formula & space group & theory & volume per atom [Å3/atom] \\
\hline
FeCo$_{3}$ & I4/mmm, no. 139 & MEAM (force field) & 11.3 \\
Zr$_{2}$VCN$_{2}$ & Imm2, no. 44 & MACE-MPA-0 (machine-learned potential) & 11.4 \\
RbLi2F3 & Immm & GGA-PBEsol & 12.2 \\
ordered ZrCuSi$_{0.25}$Ge$_{0.75}$As & I$\bar{4}$2m, no. 121 & r²SCAN & 16.5 \\
RaCd2As2 & P-3m1 & GGA-PBEsol & 27.8 \\
Hf2VTe6 & C2/m & rVV10 & 30.6 \\
HfTi$_{2}$V$_{2}$N$_{5}$ & I4/mmm, no. 139 & PET-OMat-S (machine-learned potential) & 9.8 \\
HgZn$_{2}$Se$_{2}$Te & P3m1, no. 156 & GGA-PBEsol & 26.2 \\
KIrS$_{2}$ & R$\bar{3}$m, no. 166 & MACE-MPA-0 (machine-learned potential) & 20.8 \\
CdIn$_{4}$P$_{4}$Se & R3m, no. 160 & r²SCAN & 26.3 \\
HfZr3Co4Ni4In4 & P-43m & r²SCAN & 15.6 \\
URe3O12 & Im-3m & r²SCAN & 14.5 \\
La$_{3}$Pt$_{2}$NiIn$_{3}$ & P$\bar{6}$2m, no. 189 & HSE06 & 23.4 \\
Cs$_{2}$AgBiI$_{4}$Br$_{2}$ & I4/mmm, no. 139 & PET-MAD-S 1.6 (machine-learned potential) & 41.7 \\
ScSbS3 & P21/m & rVV10 & 23.8 \\
Ag9Cu & P4/mmm & CHGNet 0.3.0 (machine-learned potential) & 17.4 \\